{"compound": "Nb12Al3Sn", "space_group": "Pmmm", "system": "neutral Nb vacancy (site 5 of 5), 32-atom cell", "method": "DFT-r2SCAN", "density of electronic states g(E) within roughly 0.4 eV on either side of the Fermi level [states/eV per atom]": 1.017}
{"compound": "Ca2MgPt4Al3", "space_group": "P-4m2", "system": "Zn_Mg, 1 out of 4", "method": "DFT-HSE06", "density of electronic states g(E) within roughly 0.4 eV on either side of the Fermi level [states/eV per atom]": 0.334}
{"compound": "AgCu2Al", "space_group": "Pm", "method": "WC", "density of electronic states g(E) within roughly 0.4 eV on either side of the Fermi level [states/eV per atom]": 0.280}
{"compound": "YNiGa", "space_group": "Pnma", "system": "neutral Ni-on-Y antisite, 24-atom cell", "method": "mTASK", "density of electronic states g(E) within roughly 0.4 eV on either side of the Fermi level [states/eV per atom]": 0.563}
{"compound": "Sr3Fe2SnO9", "space_group": "P-3", "system": "neutral V_Sr (site 2 of 2), 45-site supercell", "method": "DFT-PBEsol", "density of electronic states g(E) within roughly 0.4 eV on either side of the Fermi level [states/eV per atom]": 0.266, "electron spin polarization in an energy window around EF [%]": -12.32, "net spin magnetisation per cell [μB]": 21.12, "maximum atom-resolved spin moment [μB]": 2.918}
{"compound": "Hf2Nb16C15", "space_group": "C2/m", "system": "intermediate pair", "method": "HSE12", "density of electronic states g(E) within roughly 0.4 eV on either side of the Fermi level [states/eV per atom]": 0.239}
{"compound": "HfRu3C", "space_group": "Pm-3m", "system": "B substituting for C, 1 in 8", "method": "r2SCAN+SOC", "density of electronic states g(E) within roughly 0.4 eV on either side of the Fermi level [states/eV per atom]": 0.301}
{"compound": "Hf2Nb2TiC5", "space_group": "R-3m", "method": "TASK", "density of electronic states g(E) within roughly 0.4 eV on either side of the Fermi level [states/eV per atom]": 0.215}